According to a search for hops corrected in HSE06 (with a learned potential, which alone relaxed some or all structures), gadolinium aluminate perovskite (Pnma) (ion: O, by: vacancy, directions: 3) (remark: here with no correction for the supercell's size) has an O vacancy migration barrier for 3D diffusion (HSE06) of 0.59 eV.

According to a search for hops corrected in HSE06 (with a learned potential, which alone relaxed some or all structures), HfO2 (Pca21) (remark: here with no correction for the supercell's size) has an O vacancy migration barrier for 3D diffusion (HSE06) of 0.91 eV.

At the a search for hops corrected in HSE06 (with a learned potential, which alone relaxed some or all structures) level, In2TiO5 (indium titanate) (Pnma) (remark: here with no correction for the supercell's size) shows an O vacancy migration barrier for 3D diffusion (HSE06) of 1.10 eV.

At the HSE06 (on a learned potential's structures, which DFT didn't relax again where its forces were small, with any size correction from that potential's own relaxations, and in HSE06's lattice) level, the manganese tantalum oxide MnTaO4 (I41md) (ion: O, by: vacancy, directions: 3) (remark: here with no correction for the supercell's size) shows an O vacancy migration barrier for 3D diffusion (HSE06) of 1.03 eV.

At the HSE06 (on a learned potential's structures, which DFT didn't relax again where its forces were small, with any size correction from that potential's own relaxations, and in HSE06's lattice) level, MgTa2O6 (P42/mnm) shows an O vacancy migration barrier for 3D diffusion (HSE06) of 1.44 eV.

At the a search for hops corrected in HSE06 (with a learned potential, which alone relaxed some or all structures) level, NiGe(BO3)2 (R-3) (ion: O, by: vacancy, directions: 3) shows an O vacancy migration barrier for 3D diffusion (HSE06) of 1.54 eV.